First-principles data

Sc2SbS (Pnma), (001) surface, 19.6 Å film by SCAN+rVV10 (remark: doubtful: it includes the strain energy of another functional's geometry) → surface energy 1.61 J/m2